| crystal | system | theory | result |
|---|---|---|---|
| first transition state in the aqueous cleavage of the Zr-O bond of Zr(OH)3-OZr(OH)3 (a cluster model of ZrO2) by acetic acid | 3 further explicit waters, etchant at 1 mol/L, a path on which the metal first binds the new group; at this point: Zr-O forms and H transfer | B3LYP-D4/C-PCM | Zr–O(leaving group) distance 2.181 angstrom; magnitude of the unstable-mode frequency 34 cm⁻¹; length of the partially formed Zr-O bond 3.406 angstrom; bond angle between the attacking and departing groups 69 ° |
| first transition state in the aqueous cleavage of the Zr-O bond of ZrF3-OSi(OH)3 (a cluster model of a silicate of Zr) by HF with H3O⁺ | 3 further explicit waters, etchant at 1 mol/L, its parts already together, a path on which the metal first binds the new group; at this point: Zr-F forms | B3LYP-D4/C-PCM | Zr–O(leaving group) distance 1.994 angstrom; magnitude of the unstable-mode frequency 65 cm⁻¹; length of the partially formed Zr-F bond 2.818 angstrom; bond angle between the attacking and departing groups 74 ° |
| third transition state in the aqueous cleavage of the Zr-O bond of Zr(OSiH3)2(OH)-OSiH3 (a cluster model of a silicate of Zr) by HF2⁻ | 3 further explicit waters, etchant at 1 mol/L, a path on which the metal first binds the new group; at this point: H transfer | B3LYP-D4/C-PCM | Zr–O(leaving group) distance 2.219 angstrom; magnitude of the unstable-mode frequency 487 cm⁻¹ |